When one calcium atom on an unsupported, defect-free monolayer of 1T-TiS2 (at its landing site) is calculated with r²SCAN+rVV10, the Ca Bader charge is 1.52 e and the shortest Ca–S distance d_min is 2.58 angstrom.

We ran r²SCAN on one additional Ca atom in normal-density a-SiO2 (bond-switching model) (charge state +1, ground-state site in each structural model, averaged over models) (remark: the glass is a bond-switching model) and found that its Ca Bader charge is 1.45 e and its total magnetic moment is 1 μB.

When an extra Ca atom in hydrogenated amorphous silicon nitride (SiN:H) with 20% H (charge 0, mean over cells) is calculated with r²SCAN (remark: the glass is a bond-switching model; the guest binds to a flaw of the glass in some cells), the Q_Bader(Ca) at the initial minimum of the migration path is 1.58 e, the total spin moment at the initial state (IS) of the hop is 0 μB, the nearest-neighbor distance of Ca in the initial state of migration is 2.26 angstrom and the strain energy of the glass in the initial state of migration is 5.12 eV.

We ran r²SCAN on an extra Ca atom in hydrogenated amorphous silicon carbonitride (SiCN:H) with 39% H (charge 0, mean over cells' lowest sites) (remark: the glass is a bond-switching model) and found that its Ca Bader charge is 1.53 e and its total magnetic moment is 0 μB.

We ran r²SCAN on Ca on Pt's site at the top of the slip by 1/6[11-2] on (111) in Pt (space group Fm-3m) and found that its Bader charge on Ca at the site closest to the fault plane is 1.31 e, its shortest interatomic distance from Ca at the site adjacent to the fault plane (closest site) is 2.81 angstrom, its Q_Bader(Ca), far from the fault is 1.29 e, its Ca nearest-neighbour distance far from the fault plane is 2.808 angstrom and its defect relaxation volume away from the fault, in the bulk-like region is 5.3 Å3.

We ran r²SCAN (VASP) on substitutional Ca on the Au site at the (111) intrinsic stacking fault in Au (space group No. 225) and found that its Bader charge on Ca at the site closest to the fault plane is 1.4 e, its distance from Ca on the site closest to the fault plane to its nearest Au neighbor is 2.957 angstrom, its distance of the Ca atom from its nominal position when occupying the site nearest the fault plane is 0.02 angstrom, its Q_Bader(Ca), far from the fault is 1.4 e, its smallest calcium–gold separation well away from the fault is 2.953 angstrom and its off-center displacement of Ca far from the fault is 0.00 angstrom.

When Ca replacing Al at the I_2 fault, (0001) plane, in AlN (space group No. 186) (in the q = -1 charge state) is calculated with r²SCAN, the Bader charge on Ca at the site closest to the fault plane is 1.41 e, the shortest interatomic distance from Ca at the site adjacent to the fault plane (closest site) is 2.193 angstrom, the Q_Bader(Ca), far from the fault is 1.41 e and the Ca nearest-neighbour distance far from the fault plane is 2.191 angstrom.

We ran r²SCAN on a F_i-V_Ca pair in CaF2 (space group No. 225) (charge -1, atom: Ca with 8 F at 2.22 to 2.74 Å, 3.7 Å from the defect) and found that its ground-state Bader charge of Ca is 1.68 e and its Ca Bader charge variation ΔQ with respect to the perfect lattice is -0.01 e.

We ran r²SCAN on Ca on Zn's site at the coherent twin boundary on (111) in ZnSe (space group F-43m) (a rotation twin, charge 0) and found that its Bader charge on Ca at the site closest to the fault plane is 1.48 e, its shortest interatomic distance from Ca at the site adjacent to the fault plane (closest site) is 2.744 angstrom, its Q_Bader(Ca), far from the fault is 1.48 e, its Ca nearest-neighbour distance far from the fault plane is 2.742 angstrom and its defect relaxation volume away from the fault, in the bulk-like region is 20.9 Å3.

When substitutional Ca on the In site at the (111) intrinsic stacking fault in InAs (space group No. 216) (in the q = -1 charge state) is calculated with r²SCAN (VASP), the Bader charge on Ca at the site closest to the fault plane is 1.4 e, the distance from Ca on the site closest to the fault plane to its nearest As neighbor is 2.802 angstrom, the distance of the Ca atom from its nominal position when occupying the site nearest the fault plane is 0.04 angstrom, the Q_Bader(Ca), far from the fault is 1.4 e, the smallest calcium–arsenic separation well away from the fault is 2.799 angstrom and the off-center displacement of Ca far from the fault is 0.01 angstrom.

When substitutional Ca on the Ir site at the (111) intrinsic stacking fault in Ir (space group No. 225) is calculated with r²SCAN, the Bader charge on Ca at the site closest to the fault plane is 1.20 e, the shortest interatomic distance from Ca at the site adjacent to the fault plane (closest site) is 2.768 angstrom, the Q_Bader(Ca), far from the fault is 1.20 e, the Ca nearest-neighbour distance far from the fault plane is 2.763 angstrom and the defect relaxation volume away from the fault, in the bulk-like region is 5.8 Å3.

We ran r²SCAN on Ca on Cu's site at the coherent twin boundary on (111) in Cu (space group Fm-3m) and found that its Bader charge on Ca at the site closest to the fault plane is 1.20 e, its shortest interatomic distance from Ca at the site adjacent to the fault plane (closest site) is 2.648 angstrom, its Q_Bader(Ca), far from the fault is 1.20 e, its Ca nearest-neighbour distance far from the fault plane is 2.646 angstrom and its defect relaxation volume away from the fault, in the bulk-like region is 14.4 Å3.

We ran r²SCAN+rVV10 on one Ca atom on a perfect GaSe monolayer without a substrate (at its landing site) and found that its Ca Bader charge is 1.48 e, its Hirshfeld moment on Ca is 0.00 μB, its total magnetic moment is 0 μB and its shortest Ca–Se distance d_min is 2.67 angstrom.

We ran r²SCAN on an extra Ca atom in amorphous fluorosilicate glass (SiOF) with 7% F (charge state +2, ground-state site in each structural model, averaged over models) (remark: the glass is a bond-switching model) and found that its Ca Bader charge is 1.73 e and its total magnetic moment is 0 μB.

We ran r²SCAN+rVV10 on single Ca atom on free-standing ML 1H-WS2 with a pair of nearest-neighbour vacant S columns (at its landing site) and found that its Ca Bader charge is 1.47 e, its Hirshfeld moment on Ca is 0.00 μB, its total magnetic moment is 0 μB, its shortest Ca–S distance d_min is 2.82 angstrom and its shortest Ca–W distance d_min is 3.08 angstrom.

When Ca_Zn at the (11-20) prismatic stacking fault in ZnO (space group No. 186) (1/2[1-101] translation, in the 0 charge state) is calculated with r²SCAN, the Bader charge on Ca at the site closest to the fault plane is 1.55 e, the shortest interatomic distance from Ca at the site adjacent to the fault plane (closest site) is 2.182 angstrom, the Q_Bader(Ca), far from the fault is 1.54 e, the Ca nearest-neighbour distance far from the fault plane is 2.186 angstrom and the defect relaxation volume away from the fault, in the bulk-like region is 8.8 Å3.

We ran r²SCAN on an extra Ca atom in amorphous silicon oxycarbide with 9% C and no H (charge +2, mean over cells' lowest sites) (remark: the glass is a bond-switching model) and found that its Ca Bader charge is 1.72 e and its total magnetic moment is 0 μB.

When a single Ca adatom on substrate-free graphene with a Stone-Wales defect (at its landing site) is calculated with r²SCAN+rVV10, the Ca Bader charge is 1.44 e, the Hirshfeld moment on Ca is 0.00 μB, the total magnetic moment is 0 μB and the shortest Ca–C distance d_min is 2.33 angstrom.

When one Ca atom on free-standing monolayer 1H-TaS2 with one S vacancy in the upper face (where it lands from below) is calculated with rev-vdW-DF2, the Ca Bader charge is 1.46 e, the Hirshfeld moment on Ca is 0.00 μB, the total magnetic moment is 0 μB, the shortest Ca–S distance d_min is 2.59 angstrom and the shortest Ca–Ta distance d_min is 3.55 angstrom.

We ran r²SCAN on Ca on Zn's site at the coherent twin boundary on (111) in ZnTe (space group F-43m) (a rotation twin, charge 0) and found that its Bader charge on Ca at the site closest to the fault plane is 1.45 e, its shortest interatomic distance from Ca at the site adjacent to the fault plane (closest site) is 2.959 angstrom, its Q_Bader(Ca), far from the fault is 1.45 e, its Ca nearest-neighbour distance far from the fault plane is 2.957 angstrom and its defect relaxation volume away from the fault, in the bulk-like region is 27.1 Å3.

We ran r²SCAN+rVV10 on single Ca atom on a freestanding h-BN sheet, one layer thick, with one N atom removed (adsorption site on approach from below) and found that its Ca Bader charge is 0.87 e, its Hirshfeld moment on Ca is 0.78 μB, its total magnetic moment is 1 μB, its shortest Ca–B distance d_min is 2.57 angstrom and its shortest Ca–N distance d_min is 2.62 angstrom.

We ran r²SCAN on Ca replacing In at the I_2 fault, (0001) plane, in InN (space group No. 186) (in the q = -1 charge state) and found that its Bader charge on Ca at the site closest to the fault plane is 1.47 e, its shortest interatomic distance from Ca at the site adjacent to the fault plane (closest site) is 2.299 angstrom, its Q_Bader(Ca), far from the fault is 1.47 e and its Ca nearest-neighbour distance far from the fault plane is 2.299 angstrom.